amorphous multicomponent oxide with In, Ga and Zn cations in a mole ratio of 5:1:3, O atom (bonded to 3 In and 1 Zn at 1.98 to 2.28 Å), defect-free, melt-quenched sample 5 by LAK on r2SCAN geometries (remark: such values missed their lab check; a learned potential made the glass) -> ¹⁷O quadrupolar coupling constant C_Q -1.12 MHz
zircon-type O4SiZr, (N_O–Y_Zr) defect complex, energetically preferred configuration in each charge state by HSE06 (remark: not checked against measurements) -> defect relaxation volume for q = 0 11.1 Å³
gas-phase ligand exchange AlH(CH3)2 + Si(CH3)3(N(CH3)2) → Al(N(CH3)2)(CH3)2 + SiH(CH3)3 by ωB97M-V//ωB97X-D3(BJ) -> Eckart transmission coefficient for the highest-energy transition state at 100 °C 1, Eckart transmission coefficient for the highest-energy transition state at 200 °C 1, Eckart transmission coefficient for the highest-energy transition state at 300 °C 1, Eckart transmission coefficient for the highest-energy transition state at 400 °C 1
bare TiN (100) substrate, intact adsorbed AlMeCl2, at a coverage of 0.86/nm² by r2SCAN on r2SCAN+rVV10 geometries -> Φ (with adsorbate) 3.42 eV
amorphous Ga-Zn oxide (Ga:Zn = 5:1), Ga atom (neighbours O at 1.81, 1.87, 1.90 and 1.97 Å; H at 1.78 Å; nearest metal Ga at 2.66 Å; 1.78 Å from the defect) at an O vacancy holding one H (charge 0; as H on metal; the missing O was bonded to 3 Ga; nearest metals Ga at 1.6 Å, Ga at 1.7 Å, Ga at 2.3 Å, Ga at 3.3 Å and Ga at 3.4 Å) by r2SCAN (remark: a learned potential made the glass; this form is never the stable one in HSE06) -> site-projected s spin magnetisation (PAW sphere) 0.015 electrons, p-orbital spin population in the atom's PAW sphere 0.028 electrons, l = 2 spin population in the atom's PAW augmentation sphere 0.016 electrons
reaction Rh(MeCp)(chd)* + O* → Rh(MeCp)* + cyclo[CH(O)CHCH2CH2CHCH]* on Rh(211) precovered with 7.9 O per nm², 1.78 nm² cell, chd: 1,3-cyclohexadiene by harmonic transition-state theory on RPBE//rev-vdW-DF2 (remark: the layer rearranges into a higher form than its reference, and a lower one may exist; an adsorbate's ring lies on the surface, and has nearly left its metal; the barrier may be too low, as DFT didn't follow the whole path; an earlier saddle may be higher; may be too fast, as any rise to the separated fragments isn't counted) -> log10 of the forward rate constant in site⁻¹ s⁻¹ at 200 °C and unit coverages 1.0, log10 of the forward rate constant in site⁻¹ s⁻¹ at 300 °C and unit coverages 3.0, log10 of the forward rate constant in site⁻¹ s⁻¹ at 400 °C and unit coverages 4.5
P-4m2 Si3Ge with 1.9×10²⁰ C atoms/cm³ occupying 1.56% of the Ge positions, ordered alloy, periodic dopants in charge state q = 0, undoped lattice parameters from r2SCAN, w/o SOC by LAK on r2SCAN geometries (remark: not checked against measurements) -> energy of the conduction valley at 0.33 along Γ→Z above the CBM, undoped host 0.156 eV, change on doping in the energy of the conduction valley at 0.33 of the way from Γ to Z relative to the band edge -0.003 eV
ZnF2(110) slab, reaction Zn(N2H4)2* + 2 F* → Zn vacancy + ZnF2(N2H4)2(g) at a top Zn atom (originally bonded to 5 F), cell area 1.65 nm² by RPBE//r2SCAN+rVV10 (remark: not checked against measurements; a state may be metastable) -> E_des of the etch product 1.95 eV
loss of one O atom from adsorbed HCHO to the Mo(110) surface, leaving CH2* and O*, at a N(CH3)2 precoverage of 4.5 per nm², A = 1.12 nm² by RPBE//rev-vdW-DF2 (remark: the layer rearranges into a higher form than its reference, and a lower one may exist; any barrier to entering the layer is left out) -> energy of the activated complex relative to the reactant in the gas phase 0.06 eV
low-density non-crystalline InGaZnO4 (mass density 4.75 g/cm³), O atom (neighbours Zn at 1.86 Å (which has 3 O), Ga at 1.93 Å (4 O), Ga at 1.98 Å (5 O); 3.73 Å from the defect) at an O vacancy (charge +2; the missing O was bonded to 2 In and 1 Zn; nearest metals In at 2.5 Å, Zn at 2.6 Å, In at 2.7 Å, Ga at 3.3 Å and Ga at 3.6 Å), 1 eV broadening, energies calibrated against the measured ZnO peak by r2SCAN with half a core hole (remark: not checked against measurements; a learned potential made the glass; the structure isn't a minimum in HSE06; includes a lasting rearrangement of the glass) -> cross section at the 1st of 3 maxima in the O K-edge NEXAFS spectrum 1.82 Mb, O K-edge XAS peak cross-section (peak 2 of 3) 0.59 Mb, oxygen K-edge X-ray absorption cross section at peak 3 of 3 0.54 Mb
CH3C(CH3)N* → CH3C(CH2)N* + H* step on a η2-CuAl(001) slab with Al/Cu termination, Miller indices referred to axes b < c < a by rev-vdW-DF2 (remark: not checked against measurements) -> ΔE_rxn (species adsorbed separately) -0.02 eV
the aqueous cleavage of the Ge-O bond of GeH(GeH3)2-OH (a cluster model of germanium) by water, 3 further explicit waters, in pure water, associative path by PBE0-D3(BJ)/SMD//B3LYP-D4 (remark: this method missed its lab check) -> Gibbs free energy barrier at 25 °C (largest rise from the reactants or any preceding minimum) 98.2 kJ/mol, log10 of the Eyring rate constant per bond (s⁻¹) in pure water at 25 °C -4.4
amorphous multicomponent oxide with In, Ga and Zn cations in a mole ratio of 4:1:1, O atom (neighbours Zn at 1.89 Å (which has 3 O), Ga at 1.94 Å (5 O), Zn at 2.09 Å (4 O), In at 2.17 Å (6 O); 2.84 Å from the defect) at an O vacancy holding one H (charge +1; as H on metal; the missing O was bonded to 3 In and 1 Zn; nearest metals In at 2.2 Å, In at 2.3 Å, Zn at 2.5 Å, In at 2.6 Å and Ga at 3.3 Å) by HSE06 on r2SCAN geometries (remark: such values missed their lab check; a learned potential made the glass) -> ¹⁷O quadrupolar coupling constant C_Q 3.98 MHz, quadrupolar asymmetry 0.50
CNTi2 (space group No. 141), Ni_Ti center, atomically ordered alloy by RPBE on r2SCAN geometries (remark: not checked against measurements) -> Ni impurity formation energy, referenced to bulk Ni and bulk Ti 4.73 eV
shorted KNbO3-based FeCAP (P4mm phase, (001) orientation) with Fe(001) electrodes, monodomain ferroelectric of 17 cation planes with NbO2 terminations, bcc iron epitaxially strained to it, atomically sharp interfaces by RPBE on r2SCAN+rVV10 geometries (remark: the same calculation in r2SCAN+rVV10 missed its lab check; sensitive to the k-mesh; carriers spilled into the film in r2SCAN+rVV10, so barriers and fields reflect a pinned band edge, not the interface; includes any change in the interface's bonding) -> change in electron Schottky barrier height on polarization reversal (P away from minus toward the electrode) 0.67 eV
MgO (space group Fm-3m), B on Mg's site next to Na on Mg's site, charge +1, spin 1/2, about C1 symmetry, nucleus: O with 6 Mg at 2.10 to 2.17 Å, 2.68 Å from the atom with the most spin by HSE06 -> principal component of A(¹⁷O) with the smallest absolute value 4.22 MHz, ¹⁷O HFC principal value Aii (second largest in magnitude) 4.28 MHz, principal component of A(¹⁷O) with the largest absolute value -62.7 MHz, core contribution to the ¹⁷O Fermi contact term 18.8 MHz
antipolar orthorhombic (Pbca) ZrO2 doped with 12.5 cat.% Sc, charge-compensated by oxygen vacancies on 3.12% of the O sites, epitaxially strained to the (111) plane of the polar phase at -2% biaxial strain, in its own lowest-energy orientation, single Zr28Sc4O62 SQS by r2SCAN (remark: not checked against measurements) -> minimum pseudocubic lattice parameter 5.012 Å, bpc (apc ≤ bpc ≤ cpc) 5.086 Å, largest pseudocubic lattice parameter 5.207 Å
interstitial H near the interface of amorphous Al2O3 on SnO(001), 0.0 Å into the SnO from interface 1, bonded to 1 O at charge +1, bonded to 1 Sn at charge -1 by HSE06+D3(BJ) (remark: one site in one model; one charge is only metastable; includes a wider rearrangement of the stack; this method missed its lab check) -> (+1/-1) charge transition level above the VBM of SnO 0.47 eV, trap depth below the SnO conduction band edge, +1/-1 transition -0.23 eV, thermodynamic charge-state transition energy (+1/-1) measured from the valence band top of amorphous Al2O3 3.46 eV, conduction band minimum of amorphous Al2O3 minus the (+1/-1) charge transition level 1.98 eV
Ti (space group No. 194), freestanding [2-1-10]-oriented nanowire, 0.61 nm in diameter,, temperature 300 K, axial current flow, 5 atoms in the 1D unit cell by RPBE on rescaled r2SCAN geometries (remark: not checked against measurements; partly reconstructed from the ideal cut) -> ballistic conductance Gb 3.63 G₀, ballistic conductance per unit area 0.933 ×10¹⁵ S/m², per-area ballistic conductance ratio (G/A)/(G/A)_bulk 1.50, conductivity ratio σ/σ_bulk assuming equal, constant relaxation times 1.34, percentage of ballistic conductance carried by majority-spin electrons 59 %
CuAu-ordered Ga0.5Al0.5As (space group No. 115), Rh_Al center, atomically ordered alloy by DD-RSH-CAM -> ZPL position for electron capture by a center of charge 0 1.23 eV, Franck-Condon shift dFC for capture of an electron by a center of charge 0 0.17 eV, average vibrational quantum for electron capture by a centre of charge 0 30 meV, S (Huang–Rhys, lower bound) for e⁻ capture at q = 0 5.8, classical barrier for nonradiative electron capture in the 0 charge state 1.61 eV, emission peak energy for radiative electron capture in charge state 0 1.06 eV
conversion of Mo(NH2)Br3* and H* to Mo(NH2)Br2* and HBr* on the mixed Mo–N termination of β-Mo2N(001) by harmonic transition-state theory on rev-vdW-DF2 (remark: this method missed its lab check on barriers; the path's real top is probably higher; only an estimate, as no saddle converged) -> log10 of the forward rate constant in site⁻¹ s⁻¹ at 200 °C and unit coverages -15.8, log10 of the forward rate constant in site⁻¹ s⁻¹ at 300 °C and unit coverages -11.0, log10 of the forward rate constant in site⁻¹ s⁻¹ at 400 °C and unit coverages -7.6, log10 of the reverse rate coefficient in s⁻¹ per surface site at 300 °C, for unit coverages of the reacting species 7.9
INT2 for cleavage of the Ge-O bond of the GeO2 model cluster Ge(OGeH3)2(OH)-OGeH3 by F⁻ in aqueous solution, 3 further explicit waters, etchant at 1 mol/L, associative path; at this point: adduct by B3LYP-D4/C-PCM -> Ge–O_LG distance (LG: leaving group) 1.789 Å, Ge–F distance to the incoming group 1.864 Å, bond angle between the newly attached and departing groups 91 deg
(CH3)3CNH2(ads) → CH3C(CH2)(CH3)NH2(ads) + H(ads) on Ru(0001) with 0.6 nm⁻² of preadsorbed para-cymene, 1.59 nm² cell, cymene: p-cymene by harmonic transition-state theory on optB88-vdW//rev-vdW-DF2 (remark: the same calculation in rev-vdW-DF2 missed its lab check on clean surfaces' barriers; may be too fast, as any rise to the separated fragments isn't counted) -> 200 °C forward rate constant, log10(k/s⁻¹) 5.4, 300 °C forward rate constant, log10(k/s⁻¹) 6.6, 400 °C forward rate constant, log10(k/s⁻¹) 7.4
RhF4 adsorbed on Si-terminated MnP-type RhSi(011) (axes b < a < c) precovered with 7.6 F per nm², A = 1.58 nm² by optB88-vdW//rev-vdW-DF2 (remark: the same calculation in rev-vdW-DF2 missed its lab check on clean surfaces; the surface itself rearranges; an adsorbed state may be short-lived; the search may have missed a lower arrangement of the layer) -> binding energy to the surface (negative if bound) -5.03 eV, adsorption energy difference from the bare surface (positive if weaker) 1.02 eV
H transfer to the surface (Si2H6* → SiH3SiH2* + H*) on the Si-terminated (112) slab of tetragonal MoSi2 with a preadsorbed I layer of 5.6 atoms nm⁻², A = 1.24 nm² by harmonic transition-state theory on RPBE//rev-vdW-DF2 (remark: the barrier may be far too high, as the path may not begin at the reactant's lowest pose; the surface itself rearranges; the layer rearranges into a higher form than its reference, and a lower one may exist; the search may have missed a lower arrangement of the layer) -> log₁₀ of the reaction probability per gas-surface collision at 300 °C, without blocking by the layer -21.1
hydroxylated α-cristobalite SiO2(101) surface (4.9 ≡Si–OH per nm²) with HCl added at 2.5 per nm², one impact of a neutral 50 eV Ar atom, incident along the normal, on a line that passes 1.64 Å from O 0.3 Å below the top and 1.97 Å from H at the top, slab at 0 K, at the moment of the greatest force on the projectile by r2SCAN molecular dynamics (remark: one trajectory, not a mean) -> F_projectile 45.8 eV/Å, projectile distance to the closest silicon atom 1.55 Å, projectile depth coordinate measured from the host's highest atom (positive into the solid) 1.69 Å, projectile's kinetic energy 14.91 eV
AlN (space group No. 186), silicon on the aluminum site at the undissociated basal-plane screw dislocation, Burgers vector 1/3⟨11-20⟩, line along ⟨11-20⟩, core structure: shuffle set, in the middle of a six-membered ring, one defect per 12.4 Å of line by r2SCAN (remark: not checked against measurements) -> charge transition level ε(+1/-1) at the dislocation core, relative to the bulk VBM 3.44 eV
amorphous multicomponent oxide with In, Ga and Zn cations in a mole ratio of 1:4:1, O atom (neighbours Ga at 1.87 Å (which has 4 O), In at 2.11 Å (5 O), In at 2.22 Å (5 O); 2.62 Å from the defect) at an O vacancy holding one H (charge +1; as H on metal; the missing O was bonded to 1 In and 2 Ga; nearest metals Ga at 1.8 Å, Ga at 1.9 Å, In at 2.4 Å, Ga at 3.2 Å and Ga at 3.5 Å) by LAK on r2SCAN geometries (remark: such values missed their lab check; a learned potential made the glass; the sign means little, as η is near 1) -> ¹⁷O quadrupolar coupling constant C_Q 5.11 MHz, quadrupolar asymmetry 0.93
GaP (F-43m) with Be on 3.12% of the Ga sites (7.7×10²⁰ cm⁻³), periodic array of neutral dopants, at the undoped r2SCAN lattice, no spin-orbit coupling by TASK on r2SCAN geometries (remark: not checked against measurements) -> number of free holes per dopant atom 1
bare zinc-blende ZnS(110), Cl atom (in Cl3Si; bonded to Si; one of 2 alike) of reacted SiCl4 (split into Cl3Si (on S and Zn) and Cl (on Zn)), at a coverage of 0.82/nm² by PBEsol ΔSCF on r2SCAN+rVV10 geometries (remark: its lab check passed, but had no case like this; other products may be lower) -> EB(Cl 2p3/2) (adsorbate-free surface E_vac = 0, calibrated to one experimental line) 205.06 eV
alpha-Al2O3 (space group R-3c), Se on O's site, charge +1, spin 1/2, about C2 symmetry by HSE06 (remark: this charge is never the stable one) -> total net spin on aluminum atoms 0.05 electrons, total net spin on oxygen atoms 0.34 electrons, total net spin on selenium atoms 0.61 electrons
gas-phase reaction Sc(OH)Br2 + H2O → Sc(OH)2Br + HBr by collision-limit rate theory on CCSD(T)//ωB97X-D3(BJ) (remark: the same calculation in ωB97M-V missed its lab check on rates; no saddle was found, and the real rate may be far lower; the pair may be trapped as a complex) -> log10 of the upper-bound bimolecular rate constant in cm³/(molecule·s) at 100 °C (high-pressure limit) -14.4, log10 of the upper-bound bimolecular rate constant in cm³/(molecule·s) at 200 °C (high-pressure limit) -13.2, log10 of the upper-bound bimolecular rate constant in cm³/(molecule·s) at 300 °C (high-pressure limit) -12.4, log10 of the upper-bound bimolecular rate constant in cm³/(molecule·s) at 400 °C (high-pressure limit) -11.8